Calculated properties

[r2SCAN] rearranged bare m-HfO2 (001), recoil ejection of Hf from the surface, Hf recoil at polar 50° from the outward normal, random open azimuth, Hf 0.92 Å below the topmost atom with 5 bonds to surface O atoms, 1.06 nm² slab cell, 0 K: mean Hf–O anchoring bond length, pre-kick = 2.05 angstrom, Bader partial charge on the recoil hafnium atom before it is kicked = 2.56 e, average net atomic charge (Bader) per O atom bonded to it before the recoil is applied = -1.28 e